Simulation summary

1. orthorhombic GdFeCoNi3 (Amm2, no. 38), (010) surface plane: r2SCAN work function 3.8 eV
2. tetragonal Ta7Mo2Ga3 (P42/mmc, no. 131), (116) surface plane: r2SCAN work function 4.0 eV
3. Ta3Sb (Pm-3n), (100) surface: r2SCAN work function 3.9 eV
4. LiAlSi (F-43m), (110) surface: r2SCAN work function 3.9 eV
5. tetragonal Ti4N5 (I4/m, no. 87), (100) surface plane: r2SCAN work function 4.3 eV
6. HfAl2Ge (I4/mmm), (110) surface: r2SCAN work function 4.1 eV
7. Ta2VRe2 (Cmcm), (110) surface: r2SCAN work function 4.3 eV
8. tetragonal Zr6RuOs2 (I4/mcm, no. 140), (103) surface plane: r2SCAN work function 3.9 eV
9. orthorhombic ZrMoN2 (Pnma, no. 62), (011) surface plane: r2SCAN work function 2.7 eV
10. trigonal Fe7Co2 (P-3m1, no. 164), (01-12) surface plane: r2SCAN work function 4.4 eV
11. tetragonal La2AlO4 (I4/mmm, no. 139), (101) surface plane: r2SCAN work function 2.1 eV
12. InTe3 (Im-3m), (100) surface: r2SCAN+rVV10 work function 5.2 eV
13. Dy3PbB (Pm-3m), (210) surface: PBEsol work function 3.3 eV
14. Re3B (R-3c), (0001) surface: r2SCAN work function 5.3 eV
15. TaC (R-3m), (01-15) surface: r2SCAN work function 3.3 eV; vs measured: TaC (Fm-3m): work function = 3.7 eV (approximate, in vacuum)
16. cubic Ta3Ru (Fm-3m, no. 225), (331) surface plane: r2SCAN work function 4.4 eV
17. monoclinic V3W6Mo2 (C2/m, no. 12), (710) surface plane: r2SCAN work function 4.5 eV
18. hexagonal Ta4WGa3C (P6322, no. 182), (11-20) surface plane: r2SCAN work function 4.7 eV
19. orthorhombic Co2NiB (Pnma, no. 62), (110) surface plane: r2SCAN work function 4.9 eV
20. tetragonal CaAu2Si2 (I4/mmm, no. 139), (101) surface plane: PBEsol work function 3.4 eV
21. tetragonal V2Mo3H (I-4m2, no. 119), (112) surface plane: r2SCAN work function 4.0 eV
22. cubic LiCoBeSi (F-43m, no. 216), (110) surface plane, spin-restricted: r2SCAN work function 3.8 eV
23. cubic AcIn3 (Pm-3m, no. 221), (211) surface plane: PBEsol work function 3.5 eV
24. C40 VSi2 (P6422), (11-20) surface: r2SCAN work function 4.3 eV; vs measured: VSi2 (P6222): work function = 3.2 eV (298 K)
25. ScTi4C4O (I4/m), (001) surface: r2SCAN work function 3.8 eV
26. AuCu3-type YIn3, (221) surface plane: r2SCAN work function 3.9 eV
27. Hf4InGaC2 (Pmma), (011) surface: r2SCAN work function 3.8 eV
28. NiAs-type titanium monoselenide, (10-10) surface plane: r2SCAN+D4 work function 4.1 eV
29. orthorhombic CaAg2Si2 (Pmma, no. 51), (111) surface plane: r2SCAN work function 4.0 eV
30. monoclinic Sc5O6 (C2/m, no. 12), (001) surface plane: r2SCAN work function 3.2 eV
31. Sr3GeN2 (P4/mbm), (100) surface: r2SCAN work function 2.1 eV
32. epsilon-Ag3Sn (Pmmn), (010) surface: r2SCAN work function 4.3 eV